{"compound": "Co4RhTa", "space_group": "F-43m", "method": "DFT-PBEsol", "DOS near EF (about ±0.4 eV) [states/eV per atom]": 1.348, "spin polarization near EF [%]": -51.86, "maximum site-projected spin moment [μ_B]": 1.350}
{"compound": "GaIn3ScN5", "space_group": "Imm2", "system": "Ge substituting for In (site 1 of 3), substitution level 1/15", "method": "r2SCAN+rVV10", "substitution energy [eV]": -0.13}
{"compound": "Al3InAs4 (11-20) surface", "space_group": "P3m1", "system": "film thickness 6.1 Å", "method": "DFT (LDA)", "ionization potential [eV]": 5.49}
{"compound": "Pt2BaAsSb (010) surface", "space_group": "P21/m", "system": "film thickness 9.3 Å", "method": "DFT-PBEsol", "remark": "doubtful: the cells may differ in a second way, such as a distortion that only some of them made, so their differences needn't come from the stated change", "vacuum work function [eV]": 3.81}
{"compound": "W3TaS2Se6", "space_group": "P-6m2", "method": "rev-vdW-DF2", "DOS near EF (about ±0.4 eV) [states/eV per atom]": 0.181}
{"compound": "AgSbS2", "space_group": "P-1", "system": "Mn substituting for Ag (2-fold site), 1 in 8", "method": "DFT-r2SCAN", "cell spin magnetic moment [μ_B]": 4, "maximum site-projected spin moment [μ_B]": 4.256}
{"compound": "Zn2HfMg", "space_group": "Fm-3m", "method": "r2SCAN+SOC", "formation energy from the elements [eV per atom]": -0.15}
{"compound": "Ni3Ir2CoGeSi5", "space_group": "Pmm2", "method": "DFT-PBEsol", "DOS near EF (about ±0.4 eV) [states/eV per atom]": 0.344, "spin polarization near EF [%]": -8.90, "maximum site-projected spin moment [μ_B]": 0.464, "energy of mixing ΔE_mix (reference states: Co3Ni3GeSi5 and Ir3Ni3GeSi5, both in space group Pmm2) [meV/atom]": 8.747}
{"compound": "Hg2SeTe (100) surface", "space_group": "P-4m2", "system": "film thickness 15.7 Å", "method": "DFT (LDA)", "remark": "doubtful: the gap is so narrow that the bands may be crossed or inverted", "calculated lowest direct band-gap energy E_dir [eV]": 0.061}
{"compound": "AlWTa2", "space_group": "P4/mmm", "system": "neutral Ta-on-Al antisite defect, 32-atom simulation cell, with respect to the elemental phases", "method": "DFT-r2SCAN", "E_form [eV]": 0.59}
{"compound": "Ni5Pd4Fe2Mn", "space_group": "P4/mmm", "system": "Cu substituting for Mn, substitution level 1/4", "method": "optPBE-vdW", "DOS near EF (about ±0.4 eV) [states/eV per atom]": 0.948, "spin polarization near EF [%]": -42.49, "cell spin magnetic moment [μ_B]": 51.08, "maximum site-projected spin moment [μ_B]": 3.261}
{"compound": "Sn4S6SeTe", "space_group": "Cm", "system": "neutral vacant S site (site 4 of 4), 24-atom simulation cell, with respect to the elemental phases", "method": "DFT-PBEsol", "E_form [eV]": 1.40}
{"compound": "CuNi2Ti (110) surface", "space_group": "P4/mmm", "system": "film thickness 8.6 Å", "method": "r2SCAN+rVV10", "DOS near EF (about ±0.2 eV) [states/eV per atom]": 0.484}
{"compound": "Mg10NiRh7Bi2", "space_group": "Imm2", "system": "middle pair", "method": "DFT-r2SCAN", "DOS near EF (about ±0.4 eV) [states/eV per atom]": 0.445, "pair interaction energy (negative = attractive) [eV]": -0.012}
{"compound": "ScY2Mg3", "space_group": "P4/mmm", "method": "PET-OMAD-S (machine-learned potential)", "G_Hill [GPa]": 22.08, "Hill Young's modulus EH [GPa]": 56.47, "elastic stiffness c11 [GPa]": 53.20, "elastic stiffness c12 [GPa]": 36.86, "elastic stiffness c13 [GPa]": 37.49, "elastic stiffness c33 [GPa]": 53.01}
{"compound": "BiInTi6", "space_group": "Amm2", "system": "neutral vacant Bi site, periodic cell with 32 atoms", "method": "mBEEF", "remark": "doubtful: the average over energy may be far from the value at the Fermi level itself, and can even change the other way", "DOS near EF (about ±0.4 eV) [states/eV per atom]": 1.278}
{"compound": "AlInAg6", "space_group": "P4/mmm", "system": "Pt substituting for Ag (next to 8 Ag, 2 Al and 2 In), substitution level 1/24", "method": "r2SCAN+SOC", "DOS near EF (about ±0.4 eV) [states/eV per atom]": 0.309}
{"compound": "PbYb (101) surface", "space_group": "P4/mmm", "system": "film thickness 8.3 Å", "method": "PET-OMat-S (machine-learned potential)", "surface energy per unit area [J/m2]": 0.57}
{"compound": "V2AlN", "space_group": "R-3m", "system": "(11-20) surface, 5.7 Å film", "method": "DFT-r2SCAN", "DOS near EF (about ±0.2 eV) [states/eV per atom]": 0.770}
{"compound": "Li2H4O2BrI", "space_group": "Pmm2", "system": "N substituting for O (site 1 of 2), substitution level 1/8", "method": "DFT-PBEsol", "substitution energy [eV]": 4.56}
{"compound": "GaInAs2", "system": "slab model of the (110) surface, approx. thickness 8 Å, Sb instead of the outermost As", "method": "DFT-r2SCAN", "ionization potential [eV]": 4.62}
{"compound": "TiY5N6", "space_group": "C2/m", "system": "S substituting for N (site 1 of 2), substitution level 1/18", "method": "DFT-r2SCAN", "remark": "doubtful", "substitution energy [eV]": 0.57}
{"compound": "CoRu3WSi5 (110) surface", "space_group": "P4mm", "system": "film thickness 6.2 Å", "method": "SG4", "remark": "doubtful: the k-mesh, or the interpolation on it, may be too coarse", "vacuum work function [eV]": 4.80}
{"compound": "Cu3Pd5AgY9", "space_group": "Cm", "system": "dopants close together", "method": "PET-OMAD-S (machine-learned potential)", "remark": "doubtful: the cells may differ in a second way, such as a distortion that only some of them made, so their differences needn't come from the stated change", "pair interaction energy (negative = attractive) [eV]": -0.025}